Simulation summary

| formula | system | theory | remark | mean size of the quadrupole coupling C_Q of ⁶⁷Zn, highest of 8 quenched samples [MHz] | 1σ scatter of the mean quadrupole coupling constant magnitude C_Q of ⁶⁷Zn over 8 quenched samples [MHz] | mean size of the quadrupole coupling C_Q of ⁷¹Ga, mean over 8 quenched samples [MHz] | mean size of the quadrupole coupling C_Q of ⁷¹Ga, lowest of 8 quenched samples [MHz] | average magnitude of the ⁷¹Ga quadrupole coupling constant C_Q, maximum of 8 quenched samples [MHz] | 1σ of the mean absolute ⁷¹Ga C_Q over 8 quenched samples [MHz] |
|---|---|---|---|---|---|---|---|---|---|
| amorphous In-Ga-Zn-O (In:Ga:Zn = 1:2:1) | non-defective | r2SCAN with semicore states | such values missed their lab check; a learned potential made the glass | 27.6 | 2.8 | 17.8 | 15.6 | 19.2 | 1.3 |
| amorphous In-Ga-Zn oxide (In:Ga:Zn = 3:1:1) | defect-free | LAK on r2SCAN geometries | such values missed their lab check; a learned potential made the glass | 25.7 | 2.1 | 17.0 | 15.5 | 20.0 | 1.5 |
| amorphous In-Ga-Zn oxide (In:Ga:Zn = 1:3:6) | defect-free | r²SCAN | such values missed their lab check; a learned potential made the glass | 24.6 | 1.4 | 16.1 | 14.1 | 19.0 | 2.0 |